Crystal	Symmetry	System	Theory	Remark	Result
orthorhombic titanium disilicide	Fddd, orthorhombic	C54 structure, axes b < a < c, in compression along [001], other stresses relaxed	GGA-PBEsol	past the first instability in r2SCAN	true compressive stress (at 16% compressive strain) 84.5 GPa; true compressive stress (at 16.6% compressive strain) 85.1 GPa; true compressive stress (at 18% compressive strain) 82.4 GPa
orthorhombic nickel monosilicide	Pnma, orthorhombic	MnP-type cell with c > a > b, compressive load parallel to [100], lateral and shear stresses relaxed	RPBE	not well converged with the k-mesh, so an early peak may not be real	true compressive stress (at 0.8% compressive strain) 1.24 GPa; true compressive stress (at 2% compressive strain) 3.08 GPa; true compressive stress (at 4% compressive strain) 6.21 GPa; true compressive stress (at 6% compressive strain) 10.8 GPa; true compressive stress (at 8% compressive strain) 16.1 GPa; true compressive stress (at 10% compressive strain) 20.8 GPa
cubic cobalt disilicide	Fm3̄m, cubic	fluorite structure, uniaxial compression along [100], other stress components relaxed	r²SCAN	past the first instability in r2SCAN	true compressive stress (at 26% compressive strain) 155.7 GPa; true compressive stress (at 28% compressive strain) 181.5 GPa; true compressive stress (at 30% compressive strain) 210.8 GPa
SiC	P63mc	4H polytype, in compression along [10-10], other stresses relaxed	RPBE	-	true compressive stress (at 12% compressive strain) 56.4 GPa; true compressive stress (at 14% compressive strain) 63.5 GPa; true compressive stress (at 16% compressive strain) 66.3 GPa; true compressive stress (at 16.8% compressive strain) 66.9 GPa; true compressive stress (at 18% compressive strain) 66.6 GPa
rhombohedral aluminum oxide	R3̄c, rhombohedral	corundum crystal structure, unconfined compression parallel to [0001], other σ_ij = 0	GGA-PBEsol	-	true compressive stress (at 12% compressive strain) 51.8 GPa; true compressive stress (at 14% compressive strain) 60.8 GPa; true compressive stress (at 16% compressive strain) 69.2 GPa; true compressive stress (at 18% compressive strain) 78.6 GPa; true compressive stress (at 20% compressive strain) 86.8 GPa; true compressive stress (at 22% compressive strain) 96.4 GPa
cubic silicon	Fd3̄m, cubic	under uniaxial compression along [100], all other stress components relaxed	GGA-PBEsol	-	true compressive stress (at 0.8% compressive strain) 0.96 GPa; true compressive stress (at 2% compressive strain) 2.34 GPa; true compressive stress (at 4% compressive strain) 4.46 GPa; true compressive stress (at 6% compressive strain) 6.22 GPa; true compressive stress (at 8% compressive strain) 7.58 GPa; true compressive stress (at 10% compressive strain) 8.58 GPa
TiN	Fm-3m	in compression along [110], other stresses relaxed	r²SCAN	-	true compressive stress (at 0.8% compressive strain) 3.94 GPa; true compressive stress (at 2% compressive strain) 10.1 GPa; true compressive stress (at 4% compressive strain) 20.8 GPa; true compressive stress (at 6% compressive strain) 32.0 GPa; true compressive stress (at 8% compressive strain) 44.6 GPa; true compressive stress (at 10% compressive strain) 59.0 GPa
cubic ruthenium aluminide	Pm3̄m, cubic	under uniaxial compression along [111], all other stress components relaxed	RPBE	past the first instability in r2SCAN	true compressive stress (at 24% compressive strain) 213.7 GPa; true compressive stress (at 26% compressive strain) 256.1 GPa; true compressive stress (at 28% compressive strain) 308.1 GPa; true compressive stress (at 30% compressive strain) 371.5 GPa